Calculated properties

wurtzite-stannite CdCu₂GeS₄ was studied in r2SCAN with HSE06 band edges, where its p-type Fermi-level pinning energy relative to the valence band maximum equals 0.16 eV and its n-type Fermi-level limit below the conduction band edge equals 0.59 eV.
Within r2SCAN with HSE06 band edges, tetragonal rutile O₂Sn is found to have a p-type Fermi-level pinning energy relative to the valence band maximum of 0.57 eV and an n-type Fermi-level limit below the conduction band edge of -2.45 eV.
Within r2SCAN with HSE06 band edges, Li2Ti6O13 (C2/m) (remark: only lower bounds) is found to have a p-type Fermi-level pinning energy relative to the valence band maximum of 2.03 eV and an n-type Fermi-level limit below the conduction band edge of 0.33 eV.
AgLaSSe₂Sr (Cmcm) was studied in r2SCAN+rVV10 with HSE06 band edges, where its p-type Fermi-level pinning energy relative to the valence band maximum equals 0.76 eV and its n-type Fermi-level limit below the conduction band edge equals 0.98 eV.
wurtzite CdSe (P6₃mc) was studied in r2SCAN+rVV10 with HSE06 band edges, where its p-type Fermi-level pinning energy relative to the valence band maximum equals -0.22 eV and its n-type Fermi-level limit below the conduction band edge equals -0.86 eV.
CuHfS₄Sc (Imma) was studied in r2SCAN with HSE06 band edges, where its p-type Fermi-level pinning energy relative to the valence band maximum equals 0.36 eV and its n-type Fermi-level limit below the conduction band edge equals -0.41 eV.
Within r2SCAN+rVV10 with HSE06 band edges, AlCuHg₂Te₄ (Pmn2₁) is found to have a p-type Fermi-level pinning energy relative to the valence band maximum of 0.06 eV and an n-type Fermi-level limit below the conduction band edge of 0.40 eV.
Within r2SCAN with HSE06 band edges, Ba₂FO₃Sc (I4mm) is found to have a p-type Fermi-level pinning energy relative to the valence band maximum of 0.74 eV and an n-type Fermi-level limit below the conduction band edge of 0.97 eV.
C7H7NO6Sr (P-1) was studied in r2SCAN+rVV10 with HSE06 band edges (remark: only lower bounds), where its p-type Fermi-level pinning energy relative to the valence band maximum equals 2.72 eV.
orthorhombic La₂O₅Ti was studied in r2SCAN with HSE06 band edges (remark: only lower bounds), where its p-type Fermi-level pinning energy relative to the valence band maximum equals 1.68 eV and its n-type Fermi-level limit below the conduction band edge equals 0.29 eV.
La3CuSiSe7 (P63) was studied in r2SCAN+rVV10 with HSE06 band edges, where its p-type Fermi-level pinning energy relative to the valence band maximum equals -0.17 eV and its n-type Fermi-level limit below the conduction band edge equals 0.44 eV.
rhombohedral beta-CCuNS was studied in r2SCAN with HSE06 band edges, where its p-type Fermi-level pinning energy relative to the valence band maximum equals -0.60 eV and its n-type Fermi-level limit below the conduction band edge equals 2.21 eV.